DFT-PBEsol predicts that a (100)-oriented Bi₂NbCaO₈ surface in Cmmm (10.4 Å thick) has an average DOS within approximately ±0.2 eV of the Fermi level of 0.177 states/eV per atom. DFT-HSE06 predicts that a (110) film of EuIn4 (about 9 Å thick, with Tl for the outermost In) has an average DOS within approximately ±0.2 eV of the Fermi level of 0.300 states/eV per atom and a largest single-site spin moment (m_max) of 7.015 μ_B.